DFT results

CsCl-type LaMg by r²SCAN → 11 component of the elastic stiffness tensor in Voigt notation 45.8 GPa, 12 component of the elastic stiffness tensor in Voigt notation 28.6 GPa, 44 component of the elastic stiffness tensor in Voigt notation 37.2 GPa
TiTeSe (space group P21/m) by r2SCAN+rVV10 → 46 component of the elastic stiffness tensor in Voigt notation -4.5 GPa
Hf₂N₆Sc₃Ti (space group C2/m) by r²SCAN → 11 component of the elastic stiffness tensor in Voigt notation 486 GPa, 12 component of the elastic stiffness tensor in Voigt notation 118 GPa, 13 component of the elastic stiffness tensor in Voigt notation 119 GPa, 22 component of the elastic stiffness tensor in Voigt notation 495 GPa, 23 component of the elastic stiffness tensor in Voigt notation 126 GPa, 33 component of the elastic stiffness tensor in Voigt notation 486 GPa
Ca₂GaO₆Sb (space group P2₁/c) by r²SCAN → 44 component of the elastic stiffness tensor in Voigt notation 117 GPa, 55 component of the elastic stiffness tensor in Voigt notation 97.3 GPa, 66 component of the elastic stiffness tensor in Voigt notation 76.5 GPa, 15 component of the elastic stiffness tensor in Voigt notation 6.0 GPa, 25 component of the elastic stiffness tensor in Voigt notation 4.7 GPa, 35 component of the elastic stiffness tensor in Voigt notation -7.4 GPa
Y5Se5S2 (space group C2/m) by r2SCAN+rVV10 → 46 component of the elastic stiffness tensor in Voigt notation -3.1 GPa
CdO₁₂P₄Sr (space group P2₁/c) by r²SCAN → 11 component of the elastic stiffness tensor in Voigt notation 124 GPa, 12 component of the elastic stiffness tensor in Voigt notation 26.0 GPa, 13 component of the elastic stiffness tensor in Voigt notation 27.8 GPa, 22 component of the elastic stiffness tensor in Voigt notation 85.6 GPa, 23 component of the elastic stiffness tensor in Voigt notation 39.1 GPa, 33 component of the elastic stiffness tensor in Voigt notation 78.2 GPa
Cs₄P₂PtS₈ (space group P1̄) by r2SCAN+rVV10 → 45 component of the elastic stiffness tensor in Voigt notation 0.3 GPa, 46 component of the elastic stiffness tensor in Voigt notation -0.2 GPa, 56 component of the elastic stiffness tensor in Voigt notation -1.6 GPa
B₂HfNi₅ (space group Immm) by r²SCAN → 44 component of the elastic stiffness tensor in Voigt notation 82.1 GPa, 55 component of the elastic stiffness tensor in Voigt notation 192 GPa, 66 component of the elastic stiffness tensor in Voigt notation 145 GPa
CuC₃N₇H₄ (space group P1̄) by r2SCAN+rVV10 → 44 component of the elastic stiffness tensor in Voigt notation 12.8 GPa, 55 component of the elastic stiffness tensor in Voigt notation 3.7 GPa, 66 component of the elastic stiffness tensor in Voigt notation 7.7 GPa, 14 component of the elastic stiffness tensor in Voigt notation 2.6 GPa, 15 component of the elastic stiffness tensor in Voigt notation -3.8 GPa, 16 component of the elastic stiffness tensor in Voigt notation -1.4 GPa
Al₂Ti₃Zn (space group Cmmm) by r²SCAN → 44 component of the elastic stiffness tensor in Voigt notation 111 GPa, 55 component of the elastic stiffness tensor in Voigt notation 111 GPa, 66 component of the elastic stiffness tensor in Voigt notation 96.4 GPa
Ag₂Mg₃Sr₄ (space group C2/m) by r²SCAN → 44 component of the elastic stiffness tensor in Voigt notation 14.1 GPa, 55 component of the elastic stiffness tensor in Voigt notation 9.3 GPa, 66 component of the elastic stiffness tensor in Voigt notation 19.2 GPa, 15 component of the elastic stiffness tensor in Voigt notation -2.5 GPa, 25 component of the elastic stiffness tensor in Voigt notation -1.9 GPa, 35 component of the elastic stiffness tensor in Voigt notation 3.1 GPa
Gd2Ge2O7 (space group C2/m) by r²SCAN → 44 component of the elastic stiffness tensor in Voigt notation 56.1 GPa, 55 component of the elastic stiffness tensor in Voigt notation 64.3 GPa, 66 component of the elastic stiffness tensor in Voigt notation 42.5 GPa, 15 component of the elastic stiffness tensor in Voigt notation -13.3 GPa, 25 component of the elastic stiffness tensor in Voigt notation 37.3 GPa, 35 component of the elastic stiffness tensor in Voigt notation 14.5 GPa
O₇P₂Ta (space group P2₁) by r²SCAN → 46 component of the elastic stiffness tensor in Voigt notation -27.1 GPa
Al₃ErNi₂ (space group P6/mmm) by r²SCAN → 11 component of the elastic stiffness tensor in Voigt notation 221 GPa, 12 component of the elastic stiffness tensor in Voigt notation 77.0 GPa, 13 component of the elastic stiffness tensor in Voigt notation 69.5 GPa, 33 component of the elastic stiffness tensor in Voigt notation 265 GPa, 44 component of the elastic stiffness tensor in Voigt notation 84.9 GPa
In₅La₂Pt₄ (space group Fmmm) by r²SCAN → 11 component of the elastic stiffness tensor in Voigt notation 158 GPa, 12 component of the elastic stiffness tensor in Voigt notation 74.7 GPa, 13 component of the elastic stiffness tensor in Voigt notation 85.8 GPa, 22 component of the elastic stiffness tensor in Voigt notation 114 GPa, 23 component of the elastic stiffness tensor in Voigt notation 101 GPa, 33 component of the elastic stiffness tensor in Voigt notation 168 GPa
GeSbZr₂ (space group R3̄m) by r²SCAN → 11 component of the elastic stiffness tensor in Voigt notation 173 GPa, 12 component of the elastic stiffness tensor in Voigt notation 57.0 GPa, 13 component of the elastic stiffness tensor in Voigt notation 83.3 GPa, 33 component of the elastic stiffness tensor in Voigt notation 160 GPa, 44 component of the elastic stiffness tensor in Voigt notation 85.4 GPa, 14 component of the elastic stiffness tensor in Voigt notation 33.4 GPa
Sr3Au2Sn3 (space group Cmcm) by r²SCAN → 11 component of the elastic stiffness tensor in Voigt notation 102 GPa, 12 component of the elastic stiffness tensor in Voigt notation 31.0 GPa, 13 component of the elastic stiffness tensor in Voigt notation 36.6 GPa, 22 component of the elastic stiffness tensor in Voigt notation 85.7 GPa, 23 component of the elastic stiffness tensor in Voigt notation 26.6 GPa, 33 component of the elastic stiffness tensor in Voigt notation 82.0 GPa
Ba4Pt3Ag (space group Pmm2) by r²SCAN → 11 component of the elastic stiffness tensor in Voigt notation 61.0 GPa, 12 component of the elastic stiffness tensor in Voigt notation 33.4 GPa, 13 component of the elastic stiffness tensor in Voigt notation 28.7 GPa, 22 component of the elastic stiffness tensor in Voigt notation 59.2 GPa, 23 component of the elastic stiffness tensor in Voigt notation 30.8 GPa, 33 component of the elastic stiffness tensor in Voigt notation 58.1 GPa
Fe₄IrV (space group C2/m) by r²SCAN → 11 component of the elastic stiffness tensor in Voigt notation 281 GPa, 12 component of the elastic stiffness tensor in Voigt notation 139 GPa, 13 component of the elastic stiffness tensor in Voigt notation 121 GPa, 22 component of the elastic stiffness tensor in Voigt notation 291 GPa, 23 component of the elastic stiffness tensor in Voigt notation 138 GPa, 33 component of the elastic stiffness tensor in Voigt notation 318 GPa
YFe2GeC (space group Cmcm) by r²SCAN → 11 component of the elastic stiffness tensor in Voigt notation 212 GPa, 12 component of the elastic stiffness tensor in Voigt notation 91.4 GPa, 13 component of the elastic stiffness tensor in Voigt notation 106 GPa, 22 component of the elastic stiffness tensor in Voigt notation 245 GPa, 23 component of the elastic stiffness tensor in Voigt notation 58.2 GPa, 33 component of the elastic stiffness tensor in Voigt notation 255 GPa
CrB-type GeY (space group Cmcm) by r²SCAN → 44 component of the elastic stiffness tensor in Voigt notation 38.1 GPa, 55 component of the elastic stiffness tensor in Voigt notation 97.0 GPa, 66 component of the elastic stiffness tensor in Voigt notation 55.0 GPa
GeSe₄Sr₃ (space group Pmm2) by r2SCAN+rVV10 → 44 component of the elastic stiffness tensor in Voigt notation 15.7 GPa, 55 component of the elastic stiffness tensor in Voigt notation 43.3 GPa, 66 component of the elastic stiffness tensor in Voigt notation 18.9 GPa
F₇IXe (space group I4/m) by r2SCAN+rVV10 → 16 component of the elastic stiffness tensor in Voigt notation 0.7 GPa
Mg2CuAl3 (space group P63/mmc) by r²SCAN → 11 component of the elastic stiffness tensor in Voigt notation 140 GPa, 12 component of the elastic stiffness tensor in Voigt notation 61.3 GPa, 13 component of the elastic stiffness tensor in Voigt notation 31.8 GPa, 33 component of the elastic stiffness tensor in Voigt notation 182 GPa, 44 component of the elastic stiffness tensor in Voigt notation 39.8 GPa
CO₃Rb (space group C2/c) by r²SCAN → 46 component of the elastic stiffness tensor in Voigt notation -0.8 GPa
Ga₃Mg₆Sr₂ (space group P6̄2m) by r²SCAN → 11 component of the elastic stiffness tensor in Voigt notation 62.5 GPa, 12 component of the elastic stiffness tensor in Voigt notation 22.3 GPa, 13 component of the elastic stiffness tensor in Voigt notation 26.4 GPa, 33 component of the elastic stiffness tensor in Voigt notation 57.7 GPa, 44 component of the elastic stiffness tensor in Voigt notation 20.5 GPa
Ag₄AuGa₃ (space group I4/mmm) by r²SCAN → 11 component of the elastic stiffness tensor in Voigt notation 108 GPa, 12 component of the elastic stiffness tensor in Voigt notation 96.9 GPa, 13 component of the elastic stiffness tensor in Voigt notation 80.3 GPa, 33 component of the elastic stiffness tensor in Voigt notation 117 GPa, 44 component of the elastic stiffness tensor in Voigt notation 9.2 GPa, 66 component of the elastic stiffness tensor in Voigt notation 40.3 GPa
Ca₂O₂Sb₂Se₃ (space group C2/m) by r²SCAN (remark: elastically unstable) → 11 component of the elastic stiffness tensor in Voigt notation 54.8 GPa, 12 component of the elastic stiffness tensor in Voigt notation 24.3 GPa, 13 component of the elastic stiffness tensor in Voigt notation 32.4 GPa, 22 component of the elastic stiffness tensor in Voigt notation 105 GPa, 23 component of the elastic stiffness tensor in Voigt notation 26.9 GPa, 33 component of the elastic stiffness tensor in Voigt notation 88.0 GPa
Ga₂MgZn₂ (space group I4/mmm) by r²SCAN → 11 component of the elastic stiffness tensor in Voigt notation 112 GPa, 12 component of the elastic stiffness tensor in Voigt notation 61.5 GPa, 13 component of the elastic stiffness tensor in Voigt notation 26.1 GPa, 33 component of the elastic stiffness tensor in Voigt notation 178 GPa, 44 component of the elastic stiffness tensor in Voigt notation 37.8 GPa, 66 component of the elastic stiffness tensor in Voigt notation 21.1 GPa
AsCdGaS (space group R3m) by r²SCAN → 11 component of the elastic stiffness tensor in Voigt notation 112 GPa, 12 component of the elastic stiffness tensor in Voigt notation 41.8 GPa, 13 component of the elastic stiffness tensor in Voigt notation 38.7 GPa, 33 component of the elastic stiffness tensor in Voigt notation 132 GPa, 44 component of the elastic stiffness tensor in Voigt notation 25.7 GPa, 14 component of the elastic stiffness tensor in Voigt notation -9.5 GPa
Ru5PtGa6 (space group Immm) by r²SCAN → 44 component of the elastic stiffness tensor in Voigt notation 107 GPa, 55 component of the elastic stiffness tensor in Voigt notation 100 GPa, 66 component of the elastic stiffness tensor in Voigt notation 103 GPa
MoO₄Sr₂ (space group Pbca) by r2SCAN+U → 44 component of the elastic stiffness tensor in Voigt notation 54.2 GPa, 55 component of the elastic stiffness tensor in Voigt notation 98.3 GPa, 66 component of the elastic stiffness tensor in Voigt notation 56.3 GPa